Computed values

Within SCAN, SnSiO4 [C2221] (remark: doubtful: it includes the strain energy of another functional's geometry) is found to have a formation energy of -2.25 eV/atom. L21 Ni₂MgSb was studied in DFT-PBEsol, where its formation energy equals -0.25 eV/atom. Within PET-OMat-S (machine-learned potential), NbPdGa [P-6m2] is found to have a formation energy of -0.42 eV/atom. ScMnFe₂Co₂ [Imm2] was studied in DFT-r2SCAN, where its formation energy equals -0.24 eV/atom. Within DFT-PBEsol, TiRuGe [P-62m] is found to have a formation energy of -0.67 eV/atom. Within rMS-RPBEl, B₃Al₂P₂Sb₃ [R3m] (remark: doubtful: it includes the strain energy of another functional's geometry) is found to have a formation energy of -0.03 eV/atom. HfZr₂S₆ [C2/m] was studied in DFT-r2SCAN, where its formation energy equals -1.77 eV/atom. Ge₃Si₅ [I-42m] was studied in vdW-DF3-opt2, where its formation energy equals 0.02 eV/atom.